DFT (PBEsol) predicts that Na2Rh [Fm-3m] (at 1 GPa) has a volume of 23.8 Å3/atom. rVV10 gives tin sesquiselenide (Sn2Se3) [C2/m] a cell parameter a of 7.111 Å, a unit-cell edge length b of 4.110 Å, a unit-cell edge length c of 9.603 Å, a density of 5.801 g/cm3, a mean nearest-neighbour distance of 2.852 Å and an average distance from Se to its 3 nearest neighbors of 2.881 Å. r2SCAN meta-GGA predicts that InGa3As4 [Pmm2] has a ΔE_f of -0.42 eV per atom. r2SCAN meta-GGA predicts that KLaTi2O6 [C2/m] (+2% uniaxial strain along [010]) has a volume of 17.1 Å3/atom.